| Compound | Space group | System | Theory | Remark | Result |
|---|---|---|---|---|---|
| K2Nd18Te21 | C2/m | - | r²SCAN+rVV10 | - | elongation of the Wulff shape 1; flatness of the minimum-surface-energy crystal shape 2.01; surface area fraction of the dominant form on the equilibrium crystal shape 41 %; mean surface energy of the equilibrium morphology 0.45 J/m^2; E_f of a 5 nm nanoparticle -1.534 eV per atom; sphericity of the Wulff shape 0.78 |
| Ti14W4B4C17 | P-3m1 | - | r²SCAN | - | compression modulus 282 GPa |
| PrBi8Fe7(BO3)16 | P1 | - | r²SCAN+U | - | shear modulus 59 GPa; tensile modulus 155 GPa |
| PtBe(201) surface | P4/mmm | - | r²SCAN | - | work function Φ 4.9 eV |
| Ag2CdGeTe2Se2 | C2 | - | r²SCANh | - | calculated smallest valence-to-conduction band separation at the same k-point 0.77 eV; density ρ 5.81 g/cc; E_compound − E_competing phases 18 meV atom⁻¹ |
| Ir7As5Te2Se9 | P1 | - | r²SCAN+rVV10 | - | shear modulus 90 GPa; tensile modulus 221 GPa |
| LiNb2S4(0001) surface | R-3m | - | optB86b-vdW | - | work function Φ 6.1 eV |
| LaO | Cm | - | r²SCAN+rVV10 | the magnetic order is undecided | total magnetic moment per atom 0.0 μB per atom |
| Ca2Gd4Al7Si3O23N | C2 | - | r²SCAN | - | density ρ 5.20 g/cc; E_compound − E_competing phases 33 meV atom⁻¹; cohesive energy per atom 6.56 eV per atom |
| HgAl4 | P2_1/m | - | r²SCAN | - | total magnetic moment per atom 0.0 μB per atom |
| Zn6Ni23FeO30 | Cm | - | r²SCAN+U | - | compression modulus 207 GPa |
| (H3O)2(N2O4)(NO3)2 | P-1 | - | HSE06 | - | calculated smallest valence-to-conduction band separation at the same k-point 4.40 eV |
| LaReO4(CO3) | P2_1/c | (100) surface plane | r²SCAN+rVV10 | - | surface formation energy 0.5 J/m^2 |
| ordered Mg0.5Zn0.5PSe3 | P2_1 | - | r²SCAN+rVV10 | - | total magnetic moment per atom 0.0 μB per atom |
| LiAl3SiB2O10 | Pc | - | r²SCAN | - | total magnetic moment per atom 0.0 μB per atom |
| CuZn5S5Cl | Pmc2_1 | - | r²SCAN+rVV10 | - | volume 19 Å^3/atom |